WC run on Al1 B1 P2 (P-4m2, no. 115) (remark: doubtful: it includes the strain energy of another functional's geometry) finished: enthalpy of mixing ΔH_mix from the F-43m end members AlP and BP = 260.3 meV per atom
PBEsol run on Al1 B3 P4 (P-43m, no. 215) finished: enthalpy of mixing ΔH_mix from the F-43m end members AlP and BP = 258.2 meV per atom
PBEsol run on Al3 B1 P4 (P-43m, no. 215) finished: enthalpy of mixing ΔH_mix from the F-43m end members AlP and BP = 158.9 meV per atom